First-principles data

## gaseous MnBr⁻, sextet, anion of: manganese monobromide
ωB97X-D3(BJ) results
r(Mn-Br): 2.568 Å

## gaseous MnBr(CO)5
PBE0-D3(BJ) results
Mn-L bond length (L bound through Br): 2.494 Å
shortest Mn-C distance, centre to ligand: 1.797 Å
d_max(Mn-C), center to ligand: 1.856 Å
intrinsic atomic orbital charge on the central Mn: 0.46 e
QTAIM charge on the central Mn: 1.03 e